DFT results

A Ru atom (in C12H13Ru; bonded to 7 C, and to 2 Al and Ru of the surface) of reacted (benzene)(1,3-cyclohexadiene)ruthenium (split into C12H13Ru (on Al and Ru) and H (on Ru)) on bare RuAl(110) (coverage 1.00 per nm²) was studied in r²SCAN ΔSCF on r²SCAN+rVV10 geometries (remark: not checked against measurements; other products may be lower; less sure for a transition metal in a compound), where its core-level Ru 3d5/2 binding-energy shift (relative to Ru bonded to 10 C in gaseous Ru(C6H6)(chd), after adding the adsorbate-free surface's work function) equals -0.76 eV, its initial-state part of the Ru 3d5/2 shift (relative to Ru bonded to 10 C in gaseous Ru(C6H6)(chd), after adding the adsorbate-free surface's work function) equals 1.64 eV and its final-state (screening) part of the Ru 3d5/2 shift (relative to Ru bonded to 10 C in gaseous Ru(C6H6)(chd), after adding the adsorbate-free surface's work function) equals -2.40 eV.